reaction Rh(EtCp)(chd)(g) + 39/4 O2(g) → Rh(s) + C6H6(g) + 7 CO2(g) + 11/2 H2O(g), chd: 1,3-cyclohexadiene / CCSD(T) with measured sublimation enthalpies / 298 K reaction enthalpy: -43.62 eV
reaction 3 MoO2Br2(g) + 4 CO(g) → Mo(s) + 2 MoOBr3(g) + 4 CO2(g) / CCSD(T) with measured sublimation enthalpies / 298 K reaction enthalpy: -2.24 eV
reaction Ru(Me-amd)2(CO)2(g) + 4 (CH3)2NNH2(g) → Ru(s) + 4 CH3NCH2(g) + 8 HCN(g) + 2 CO(g) + 11 H2(g), Me-amd: N,N'-dimethylacetamidinate / CCSD(T) with measured sublimation enthalpies / 298 K reaction enthalpy: 11.20 eV
reaction IrCp(CO)2(g) + 11/8 O2(g) → Ir(s) + 3/4 CpH(g) + 5/4 CO2(g) + 2 CO(g) + 1/4 H2O(g) / ωB97M-V with measured sublimation enthalpies (remark: this method missed its lab check) / 298 K reaction enthalpy: -5.21 eV